Calculated properties

formula  system  functional  remark  isotropic ¹⁷O hyperfine coupling a [MHz]  axial ¹⁷O hyperfine coupling b (A∥ = a + 2b) [MHz]
m-HfO₂  magnesium incorporated on the hafnium sublattice complexed with sulfur incorporated on the oxygen sublattice, charge +1, spin 1/2, on the O site with 3 Hf at a mean 2.08 Å, about C1 symmetry, nucleus: O with 3 Hf at 2.07 to 2.13 Å and 1 S at 2.36 Å, 2.36 Å from the atom with the most spin  r2SCAN on HSE06 geometries  this charge is never the stable one; in a test radical the isotropic part was over 25% off the all-electron value  -17.5  -10.4